We ran r²SCAN on Sn-containing Si(001) at +3% strain in equilibrium with a reservoir of As at Δμ = −0.08 eV and found that its potential at the clearing threshold is -0.908 eV, its avg. surface stress is 2.01 N/m, its distance to the nearest phase transition is 0.77 eV and its ΔE_seg is -0.488 eV.